PET-OMat-S (machine-learned potential) predicts that monoclinic HfWO$_{4}$ in P2$_{1}$/c, #14 has a lowest optical phonon at the zone centre (negative if imaginary) of 93.77 cm⁻¹.
LDA predicts that orthorhombic Nb$_{4}$N$_{3}$ in Fmmm, #69 has a volume of 11 Å³ per atom.
r2SCAN gives Sb on the In site (Sb$_\text{In}$) in rhombohedral InPbTe$_{2}$ in R$\bar{3}$m, #166 (on 1 of 7 sublattice sites) (remark: doubtful) a density of states within about 0.4 eV of the Fermi level of 0.392 states/eV per atom.
LDA gives a two-dimensional (2D) nanosheet of Ga$_{6}$SeS$_{5}$ (remark: doubtful) an ionization energy of 6.4 eV.
PBEsol gives a neutral Mg-on-Ca antisite (Mg$_\text{Ca}$) (6-fold site) in trigonal Ca$_{2}$Mg$_{4}$AsBi$_{3}$ in P3m1, #156 (30 atoms per supercell, pure elements as reference) a formation energy of 1.7 eV.
r2SCAN gives Sb substituting for Hf in a sheet of HfTiSe4 (1 in 6) a substitution energy of 4.3 eV.
HSE06 gives a (110) thin film of InP (thickness ≈ 8 Å) a computed smallest direct gap of 2.042 eV.
PBE+D3(BJ) gives Cd substituting for Sb (3-fold site) in Sb2SSeI2 in Pmn21 (1 in 8) a lattice constant a of 4.030 Å, a lattice constant b of 8.602 Å, a lattice constant c of 10.29 Å, a mean distance from the doped site to its 3 nearest neighbours of 2.718 Å and a change in volume per atom of -0.232 %.
PET-OMat-S (machine-learned potential) gives the (110) surface plane of tetragonal Ti$_{4}$CN$_{3}$ in P4/mmm, #123 (thickness t = 8.5 Å) a surface energy of 1.2 J/m².
PBE+D3(BJ) gives a two-dimensional (2D) nanosheet of monoclinic BiSb$_{3}$Se$_{3}$Te$_{3}$ in Pm, #6 (thickness of 2 layers) a mean distance to the nearest neighbour of 2.931 Å, a height between the outermost atoms of 17.12 Å and a mean spacing of the layers of 9.787 Å.
PBEsol gives InSbSeTe2 in Imm2 a density of states within about 0.4 eV of the Fermi level of 0.448 states/eV per atom.
r2SCAN gives hexagonal YV$_{6}$Sn$_{6}$ in P6/mmm, #191 a volume of 18 Å³ per atom.
rVV10 gives a two-dimensional (2D) nanosheet of α-GeS (thickness of 3 layers) a mean distance to the nearest neighbour of 2.474 Å, a height between the outermost atoms of 13.40 Å and a mean spacing of the layers of 5.382 Å.
PBE gives Mg3Sc in Pm-3m a volume of 23 Å³ per atom.
PBE gives tetragonal HfZr$_{3}$Si$_{4}$S$_{4}$ in I4mm, #107 a formation energy of -1.2 eV per atom.
PBE gives a neutral Y-on-In antisite (Y$_\text{In}$) in rhombohedral YInGa$_{2}$O$_{6}$ in R3, #146 (supercell of 40 atoms) a mean outward shift of the defect site's first shell of neighbours of 0.042 Å and a largest shift of a host atom of 0.073 Å.
PBEsol predicts that trigonal ordered Ge$_{0.5}$Si$_{0.5}$C in P3m1, #156 has a lattice constant a of 3.147 Å, a lattice constant c of 5.179 Å, a density of 4.665 g/cm³, a mean distance to the nearest neighbour of 1.909 Å and a mean distance from Ge to its 4 nearest neighbours of 1.957 Å.
WC predicts that a neutral missing Cd atom (v$_\text{Cd}$) in zinc-blende CdTe in F$\bar{4}$3m, #216 (supercell of 32 atoms) (remark: doubtful: the moment doesn't fit the electron count, so bands are partly filled on this k-mesh) has a computed widest gap near the Fermi level of 0.725 eV and a computed gap between filled and empty levels of 0.000 eV. In experiments on undoped CdTe (F-43m), the band gap is 1.44 eV (298 K).
r2SCAN predicts that Hf2MoWO10 in Cm (remark: doubtful: it includes the strain energy of another functional's geometry) has a formation energy of -2.8 eV per atom.
PBEsol gives the (010) surface plane of rhombohedral In$_{3}$Al$_{2}$NAs$_{4}$ in R3m, #160 (thickness t = 6.0 Å) an ionization energy of 5.0 eV.
PBEsol predicts that the (110) surface of MoReS2Te2 in Imm2 (5.0 Å film) has a work function of 4.8 eV.
PBEsol gives the (001) surface of rock-salt SnTe in Fm-3m (9.4 Å film) an ionization energy of 4.2 eV.
HSE06@PBE predicts that the (100) surface plane of tetragonal Al$_{3}$PAs$_{2}$ in I$\bar{4}$m2, #119 (thickness t = 10.0 Å) has an ionization energy of 5.8 eV.
PBE gives monoclinic Pb$_{6}$S$_{5}$Te in P2/m, #10 a lattice constant a of 7.470 Å, a lattice constant b of 4.315 Å, a lattice constant c of 10.58 Å, a density of 7.457 g/cm³, a mean distance to the nearest neighbour of 3.016 Å and a mean distance from Te to its 6 nearest neighbours of 3.182 Å.
PW91 gives a (010) thin film of HfNi (~15 Å thick, outermost Hf replaced by Ti) a density of states within about 0.2 eV of the Fermi level of 0.922 states/eV per atom.
LAK gives a neutral missing Y atom (v$_\text{Y}$) in B1 YAs (supercell of 32 atoms) a density of states within about 0.4 eV of the Fermi level of 0.241 states/eV per atom.
PBEsol predicts that Au substituting for Pb (next to 6 S) in Pb4S3Se in R-3m (25% Au) has a computed widest gap near the Fermi level of 0.232 eV and a computed gap between filled and empty levels of 0.000 eV.
SCAN predicts that monoclinic ordered GeS$_{1.25}$Se$_{0.75}$ in Cm, #8 (remark: doubtful: it includes the strain energy of another functional's geometry) has a formation energy of -0.2 eV per atom.
PBE predicts that tetragonal MgY$_{2}$Sb$_{2}$ in P4/mbm, #127 has a volume of 27 Å³ per atom.
HSE06@PBE predicts that hexagonal La$_{2}$O$_{3}$ has a computed smallest direct gap of 5.815 eV. As measured, La2O3 (C-form, Ia-3) has an optical gap of 5.6 eV (film, onset of strong absorption, UV absorption edge).
PBEsol gives a neutral Fe-on-Bi antisite (Fe$_\text{Bi}$) in R-phase BiFeO$_{3}$ (supercell of 30 atoms) a net spin moment of the cell of 4.995 μB and a largest spin moment on one atom of 3.838 μB.
PBEsol gives GaAlAs2 in Pmn21 (remark: doubtful) a static dielectric constant of 14.